NbW2Mo4 (C2/m, No. 12), under 16 GPa pressure by DFT-r2SCAN -> volume 15.2 Å³/atom
Mg2TiO4 (P4322) by DFT-PBEsol -> volume 10.8 Å³/atom
SrPdBi2O6 (R3, No. 146) by DFT (LDA) -> volume 14.4 Å³/atom
Zr2CrAu (P4/mmm, No. 123) by DFT-r2SCAN -> volume 18.3 Å³/atom